DFT results

Calculations on the (100) surface of Ca2Pd2Ga in C2/c (14.3 Å film) with HSE06 yield a work function Φ of 3.1 eV.
Calculations on Bi substituting for Te (site 6 of 6) in Be2HgZn3Te6 in Cm (substituted fraction x = 1/18) with HSE06 yield a calculated largest energy gap near the Fermi level of 1.382 eV and a calculated highest occupied to lowest unoccupied eigenvalue gap of 0.000 eV.
With vdW-DF2, we obtain for the neutral Rh vacancy in Y2Rh3Cu in R-3m (24-atom supercell, referenced to the pure elements) (remark: doubtful: it includes the strain energy of another functional's geometry) a formation energy E_f of 1.5 eV.
With HSE06, we obtain for the (001) surface of TaTi2O6 in P42/mnm (8.9 Å film) a magnetic moment of 0.1 μB per atom.
Calculations on Ba2TiRuO6 in I4/mmm with PBEsol yield an electronic density of states near the Fermi level (within about 0.4 eV) of 0.307 states/eV per atom, a spin polarization near EF of -39.43 % and a highest spin magnetic moment among all atomic sites of 1.140 Bohr magnetons.
Calculations on a sheet of NbWMoSe6 in Cm (thickness 1 layer) with optB88-vdW yield a work function Φ of 5.5 eV.
With PBEsol, we obtain for the (110) surface of MgPt8 in I4/mmm (11.7 Å film) an electronic density of states near the Fermi level (within about 0.2 eV) of 1.105 states/eV per atom.
Calculations on Ba2PoMnO6 in Fm-3m with HSE06 (remark: not the ground state; doubtful: it includes the strain energy of another functional's geometry) yield a heat of formation of -2.0 eV atom⁻¹.